compound & system & method & remark & result \\
\hline
wurtzite-structure AlN containing 16.7 at.% calcium and 8.33 at.% vanadium relative to total cations & stress-free, one quasi-random Al36Ca8V4N48 cell, single domain & r²SCAN+rVV10 & this method missed its lab check & piezoelectric constant d33 8.6 pm/V; piezoelectric constant d31 -3.5 pm/V; piezoelectric constant d15 -4.7 pm/V; piezoelectric constant d33,f of a clamped film (along c) 5.63 pm/V \\
polar orthorhombic (Pca21) ZrO2 with uncompensated vacancies on 6.25% of the O sites & stress-free, Zr32O60 cell, single domain, axis 1 the long one and 3 along the polarization as counted from fluorite & HSE & not checked against measurements & piezoelectric constant d33 -4.8 pm/V; piezoelectric constant d31 -2.3 pm/V; piezoelectric constant d32 -2.0 pm/V; piezoelectric constant d15 -2.8 pm/V; piezoelectric constant d24 7.1 pm/V; piezoelectric constant d33,f of a clamped film (along c) -6.25 pm/V \\
Pca2_1 HfO$_{2}$:(Y,Ce) with 12.5% Y and 6.25% Ce on the cation sublattice and 3.12% charge-compensating V_O on the O sublattice & stress-free, one quasi-random Hf26Y4Ce2O62 cell, single domain, axis 1 the long one and 3 along the polarization as counted from fluorite & HSE & not checked against measurements; the polar phase is strongly distorted & piezoelectric constant d33 -1.5 pm/V; piezoelectric constant d31 4.0 pm/V; piezoelectric constant d32 -1.7 pm/V; piezoelectric constant d15 2.2 pm/V; piezoelectric constant d24 11.3 pm/V; piezoelectric constant d33,f of a clamped film (along c) -1.16 pm/V \\
wurtzite GaN with Mg on 25% of the cation sites and Hf on 25% of the cation sites & stress-free, one quasi-random Ga24Mg12Hf12N48 cell, single domain & HSE & the same calculation in r2SCAN+rVV10 missed its lab check & piezoelectric constant d33 25.8 pm/V; piezoelectric constant d31 -8.7 pm/V; piezoelectric constant d15 -2.9 pm/V; piezoelectric constant d33,f of a clamped film (along c) 14.48 pm/V \\
wurtzite Al$_{0.67}$Sc$_{0.33}$N co-doped with Ca on 8.33% of cation sites and O on 8.33% of anion sites & stress-free, one quasi-random Al28Sc16Ca4N44O4 cell, single domain & r²SCAN+rVV10 & this method missed its lab check & piezoelectric constant d33 24.3 pm/V; piezoelectric constant d31 -9.3 pm/V; piezoelectric constant d15 -3.5 pm/V; piezoelectric constant d33,f of a clamped film (along c) 12.11 pm/V \\
wurtzite AlN with Sb on 8.33% of the cation sites & stress-free, one quasi-random Al44Sb4N48 cell, single domain & r²SCAN & the same calculation in r2SCAN+rVV10 missed its lab check & piezoelectric constant d33 3.0 pm/V; piezoelectric constant d31 -1.6 pm/V; piezoelectric constant d15 -0.9 pm/V; piezoelectric constant d33,f of a clamped film (along c) 2.13 pm/V \\
Ta- and N-doped o-HfO$_{2}$ (Pca2₁), Ta on 6.25% of cation sites and N on 3.12% of anion sites & stress-free, one quasi-random Hf30Ta2O62N2 cell, single domain, axis 1 the long one and 3 along the polarization as counted from fluorite & r²SCAN+rVV10 & not checked against measurements & piezoelectric constant d33 -1.7 pm/V; piezoelectric constant d31 -3.2 pm/V; piezoelectric constant d32 -2.0 pm/V; piezoelectric constant d15 -3.1 pm/V; piezoelectric constant d24 7.0 pm/V; piezoelectric constant d33,f of a clamped film (along c) -3.25 pm/V \\
wurtzite GaN with Er on 25% of the cation sites & stress-free, one quasi-random Ga36Er12N48 cell, single domain & GGA-PBEsol & the same calculation in r2SCAN+rVV10 missed its lab check & piezoelectric constant d33 11.1 pm/V; piezoelectric constant d31 -4.8 pm/V; piezoelectric constant d15 -4.4 pm/V; piezoelectric constant d33,f of a clamped film (along c) 6.54 pm/V \\